Calculated properties

With DFT-PBEsol, we obtain for the (0001) surface of hcp Cd in P63/mmc (22.6 Å film) a surface energy of 0.3 J/m². In experiments on Cd (phase not stated), the mean surface energy is 0.67 J/m² (573 K).
With PET-OMat-S (machine-learned potential), we obtain for the (11-20) surface of HfMoFe2Sb2 in R3m (4.2 Å film) a surface energy of 1.6 J/m².